Simulation summary

Q: What does r2SCAN meta-GGA give for a Cl(O)-Oᵢ pair in sapphire (aluminium oxide) (charge +1, atom: Al with 5 O at 1.76 to 2.04 Å and 1 Cl at 2.30 Å, 2.3 Å from the defect)?
A: The ground-state partial charge on aluminum from Bader analysis is 2.50 e and the change in Al Bader charge relative to the perfect crystal is -0.01 e.